formula	symmetry	system	functional	remark	E_form [eV]
Au2Ag	Immm	neutral Au vacancy, 27-atom cell, Ag-rich	SevenNet-0 (machine-learned potential)	-	0.46
As3 La1 O9	C2221	neutral O vacancy defect (site 5 of 5), 26-atom supercell, elemental reference states	BLYP	doubtful: it includes the strain energy of another functional's geometry	0.24
Al3 As3 Ga1 P1	R3m	neutral As vacancy defect (site 2 of 3), 32-atom supercell, elemental reference states	DFT-PBE	doubtful	3.81
Cd1 Se1 Te1 Zn1	Cm	neutral Se vacancy defect (next to 3 Cd and 1 Zn), 24-atom supercell, elemental reference states	rev-vdW-DF2	doubtful: it includes the strain energy of another functional's geometry	2.28
Mo1 Se4 W1	P-6m2	neutral Mo on the W site, 24-atom supercell, elemental reference states	PBE+D3(BJ)	-	-0.38
Cd5S2SeTe2	Cm	neutral S vacancy (site 2 of 2), 30-atom cell, from the pure elements	WC	doubtful: it includes the strain energy of another functional's geometry	2.85
Ga3 In1 P4	R3m	neutral Ga vacancy defect (site 3 of 3), 32-atom supercell, elemental reference states	revPBE+D3(BJ)	doubtful: it includes the strain energy of another functional's geometry	4.33
graphite (C)	P63/mmc	neutral Li interstitial defect, 48-atom supercell, elemental reference states	DFT (LDA)	doubtful	-0.22
alpha-NaFeO2-type SrHfN2	R-3m	neutral Hf vacancy, 28-atom cell, from the pure elements	DFT-PBEsol	-	11.29
Ni5 Pt3 Si8	Pm	neutral Si vacancy defect (site 1 of 8), 32-atom supercell, elemental reference states	DFT-r2SCAN	doubtful: it includes the strain energy of another functional's geometry	1.32
Bi2Sb4Te9	P1	neutral Te vacancy (site 6 of 9), 30-atom cell, from the pure elements	DFT (LDA)	doubtful: it includes the strain energy of another functional's geometry	1.96
Cu6 S5 Se1	P3m1	neutral Cu vacancy defect (site 6 of 6), 36-atom supercell, elemental reference states	vdW-DF-cx	doubtful: it includes the strain energy of another functional's geometry	0.98
L10 NiZn	P4/mmm	neutral Ni vacancy defect, 32-site supercell, μ_Ni at the Ni-rich limit	DFT-PBE	-	0.96
Ga4 S1 Se3	P3m1	neutral S vacancy defect, 32-atom supercell, elemental reference states	PET-MAD-S 1.6+D3(BJ) (machine-learned potential)	-	3.83
Ge1 Si14 Sn1	P-42m	neutral Si vacancy defect (site 2 of 5), 32-atom supercell, elemental reference states	DFT-PBE	doubtful: it includes the strain energy of another functional's geometry	2.46
Al2 Ga1 N4 Y1	P-42m	neutral Ga on the Al site, 32-atom supercell, elemental reference states	DFT-PBEsol	-	1.63
Ge3 Si1	P3m1	neutral Ge self-interstitial, 32-site supercell, μ_Ge at the Ge-rich limit	DFT (LDA)	doubtful: the cell, or its vacuum, may be too small for this result	3.10
Mg1 O2 Zn1	R-3m	neutral H interstitial defect, 28-atom supercell, elemental reference states	DFT-PBE	doubtful: it includes the strain energy of another functional's geometry	3.07
Bi4 Ge1 Te7	P-3m1	neutral Te self-interstitial, 36-atom supercell, elemental reference states	r2SCAN+rVV10	doubtful	1.75
Al1 Cu1 Se4 Si1	I-4	neutral Al vacancy defect, 35-atom supercell, elemental reference states	DFT-PBE	-	3.57
Cs2HfCl6	Fm-3m	neutral Hf vacancy, 36-atom cell, from the pure elements	DFT-PBE	doubtful: it includes the strain energy of another functional's geometry	12.95
Pd1 Pt1 Si1	I-4m2	neutral Pd vacancy defect, 24-atom supercell, elemental reference states	DFT-PBEsol	-	1.69
Ba1 S1 Sb2 Ti2	P4/mmm	neutral Ba vacancy defect, 24-atom supercell, elemental reference states	DFT-PBEsol	-	2.96
rock salt ZrN	Fm-3m	neutral B interstitial defect, 32-site supercell, μ_N at the N-rich limit	vdW-DF-cx	doubtful: it includes the strain energy of another functional's geometry	3.59
HfTiN	Cmmm	neutral Ti-on-Hf antisite, 24-atom cell, from the pure elements	PET-MAD-S 1.6 (machine-learned potential)	-	0.00
Ge1 O4 Sn1	Cmmm	neutral Sn on the Ge site, 24-atom supercell, elemental reference states	DFT-PBEsol	-	0.10
As2 Ga1 In1	P3m1	neutral In on the As site (next to 3 Ga and 1 In), 36-atom supercell, elemental reference states	PET-OMat-S (machine-learned potential)	-	1.82
Pd1 Ru1 Si4	R-3m	neutral Si vacancy defect (10-fold site), 24-atom supercell, elemental reference states	PET-OMat-S (machine-learned potential)	-	1.28
Al2 As1 P1	Cm	neutral P on the As site, -3.6% biaxial strain in the (11-20) plane (cubic {110}), 36-atom supercell, referenced to the pure elements	MACE-MPA-0 (machine-learned potential)	-	-0.49
Co17 Th2	R-3m	neutral Co vacancy defect (site 3 of 4), 38-site supercell, μ_Co at the Co-rich limit	MACE-MPA-0 (machine-learned potential)	-	1.54
C1 Ge7	P3m1	neutral C vacancy defect, 32-site supercell, μ_C at the C-rich limit	PET-OMat-S (machine-learned potential)	-	-1.72
Si8Ge7Sn	Cm	neutral Si vacancy (site 2 of 8), 48-atom cell, from the pure elements	DFT (LDA)	doubtful: it includes the strain energy of another functional's geometry	1.42